{"compound": "ordered GeSe0.75S0.25", "space_group": "P-1", "system": "P_Ge defect, ordered alloy, Wyckoff position 2i with 1 S and 2 Se neighbors at an average distance of 2.53 Å", "method": "DD-RSH-CAM", "remark": "this method missed its lab check", "trap level Et − Ev (+1/-1) [eV]": 0.90, "trap depth Ec − Et (+1/-1) [eV]": 0.51}